Calculated properties

At the r2SCAN level, the 119Sn Mössbauer spectrum of tetragonal Ca2SnSbN (space group P4/mmm, no. 123) shows a Sn isomer shift δ (vs. CaSnO3 or SnO2) of 2.60 mm/s, a QS(Sn) of 0.44 mm/s, a tin electric field gradient (Vzz) of -5.29 ×10²¹ V/m² and an EFG asymmetry parameter η at the Sn site of 0.00.